At the PBEsol level, PtPd₅ScLaSi (Cm) (remark: doubtful: the cell and its end members may not have kept one structure) shows an alloy formation enthalpy from the Cm parent compounds La₂Pd₅PtSi and Sc₂Pd₅PtSi of 19.16 meV atom⁻¹.